Ir₂RuBa₄O₁₀ (space group Cmc2₁, no. 36), (010) slab, terminated by 2 O over 2 Ba and RuIrO₂ by r²SCAN -> sphere-integrated magnetisation of the outermost ruthenium atoms 1.10 μ_B
NiLa₂BaO₅ (space group Immm, no. 71), (011) slab, terminated by half a plane of Ba over O by r²SCAN+U -> sphere-integrated magnetisation of the outermost nickel atoms 1.60 μ_B
Fe₅O₇ (space group C2/m, no. 12), (101) slab, terminated by O over O, O and Fe by r²SCAN -> sphere-integrated magnetisation of the outermost iron atoms 3.63 μ_B
AgSiTeO6 (space group C2/c), (010) surface, ending in Si over 2 O and 2 O by r²SCAN -> sphere-integrated magnetisation of the outermost silver atoms 0.39 μ_B
epsilon-Al₈Fe₅, (110) slab, terminated by Al over Fe₃Al₂ by r²SCAN -> sphere-integrated magnetisation of the outermost iron atoms 2.50 μ_B
ZrMn6Ge6 (space group P6/mmm), (10-11) surface, ending in 2 Ge over 3 Mn by r²SCAN -> sphere-integrated magnetisation of the outermost manganese atoms 3.47 μ_B
V₄SrO₉ (space group P4/n, no. 85), (100) slab, terminated by O over VO by r²SCAN+U -> sphere-integrated magnetisation of the outermost vanadium atoms 0.67 μ_B
SrZnNiP₂O₈ (space group P1̄, no. 2), (010) slab, terminated by Zn over O, O, O, P and O by r²SCAN+U -> sphere-integrated magnetisation of the outermost nickel atoms 1.66 μ_B
MnGeO4 (space group Cmmm), (100) surface, ending in O over MnGeO2 by r²SCAN+U -> sphere-integrated magnetisation of the outermost manganese atoms 2.61 μ_B
L21 InMnCu₂, (100) slab, terminated by half a plane of Cu over MnIn by r²SCAN -> sphere-integrated magnetisation of the outermost manganese atoms 3.98 μ_B
rocksalt VN, (111) slab, terminated by half a plane of V over N by r²SCAN -> sphere-integrated magnetisation of the outermost vanadium atoms 0.97 μ_B
Yb₂O₂Se (space group P3̄m1, no. 164), (0001) slab, terminated by O over Yb by r²SCAN -> sphere-integrated magnetisation of the outermost ytterbium atoms 0.79 μ_B